high-cristobalite AlPO4 was studied in a fit to the RPA's screening (on r2SCAN's bands), where its inverse range of the dielectric screening equals 1.28 Å⁻¹. Within a fit to the RPA's screening (on r2SCAN's bands), tetragonal ordered ZnSe0.5S0.5 (space group #122) is found to have an inverse range of the dielectric screening of 1.25 Å⁻¹. Within a fit to the RPA's screening (on r2SCAN's bands), In2Se3 (space group R3m) is found to have an inverse range of the dielectric screening of 1.18 Å⁻¹. rhombohedral ordered GaTe0.5Se0.5 (space group #160) was studied in a fit to the RPA's screening (on r2SCAN's bands), where its inverse range of the dielectric screening equals 1.17 Å⁻¹. tetragonal ordered Na0.5Li0.5GaTe2 (space group #82) was studied in a fit to the RPA's screening (on r2SCAN's bands), where its inverse range of the dielectric screening equals 1.09 Å⁻¹. Within a fit to the RPA's screening (on r2SCAN's bands), wurtzite MgTe is found to have an inverse range of the dielectric screening of 1.09 Å⁻¹. Within a fit to the RPA's screening (on r2SCAN's bands), cubic Bi2O3 (space group #220) is found to have an inverse range of the dielectric screening of 1.19 Å⁻¹. Within a fit to the RPA's screening (on r2SCAN's bands), orthorhombic Li3GaP2 (space group #64) is found to have an inverse range of the dielectric screening of 1.18 Å⁻¹. trigonal ZrIBr (space group #157) was studied in a fit to the RPA's screening (on r2SCAN's bands), where its inverse range of the dielectric screening equals 1.21 Å⁻¹. monoclinic MgGeO3 (space group #11) was studied in a fit to the RPA's screening (on r2SCAN's bands), where its inverse range of the dielectric screening equals 1.37 Å⁻¹. Within a fit to the RPA's screening (on r2SCAN's bands), orthorhombic ordered Mg0.5Zn0.5S (space group #33) is found to have an inverse range of the dielectric screening of 1.23 Å⁻¹. Li4PbO4 (space group Cmcm) was studied in a fit to the RPA's screening (on r2SCAN's bands), where its inverse range of the dielectric screening equals 1.29 Å⁻¹.